DFT results

Within HSE06, neutral interstitial aluminum in Al₃NiSr₃Ge₂ (P31m, #157) (27-atom supercell, elemental reference states) (remark: doubtful: it includes the strain energy of another functional's geometry) is found to have a defect formation energy of 0.03 eV.

TiCsO₆I(112̄0) (P312, #149) (film 5.2 angstroms in thickness) was studied in vdW-DF2, where its ionisation energy equals 7.11 eV.

Silicon incorporated on the mercury sublattice in metacinnabar (HgS) (substituted fraction x = 1/27) was studied in r2SCAN+D3(BJ)-ATM (remark: doubtful), where its ΔE_sub equals -0.01 eV.

Ga₄InP₂As₃ (I4̄m2, #119) was studied in PET-OMat-S (machine-learned potential), where its E_form equals -0.32 eV atom⁻¹.